First-principles data

Ag3CuBr4 (space group #166) by GFN1-xTB (tight binding) -> CBM effective mass 0.50 m₀
Ti6InAlC2 (space group #123) by PET-OMAD-S (machine-learned potential) -> average volume per atom 14.5 Å3/atom
MgAl (space group #10), +0.5% strain applied along the [001] axis by PBEsol -> unit-cell parameter a 5.105 Å, lattice constant b 2.979 Å, cell length c 7.725 Å, crystallographic density Dx 2.204 g cm⁻³, mean nearest-neighbor separation 2.898 Å, smallest first-neighbour distance of magnesium 2.923 Å
Hf2Au3Al3 (space group #38), in the Hf2Au3Ga3 lattice by PBEsol -> mean nearest-neighbor separation 2.780 Å, mean distance between the aluminum site and the 12 closest atoms 2.898 Å
InAlSb2 (space group #160) by r²SCAN -> average volume per atom 32.3 Å3/atom
Ti4Mo2AlSn (space group #166) by vdW-DF-C09 -> average volume per atom 16.3 Å3/atom
HfZrN2Br2, free-standing 2D crystal, in-plane uniaxial ε = +6%, ⊥ shortest lattice translation by PBE -> directional harmonic mean hole mass ⟨1/mh*⟩⁻¹ 1.496 m₀
MnCo3 (space group #194) by MACE-MPA-0 (machine-learned potential) -> average volume per atom 11.1 Å3/atom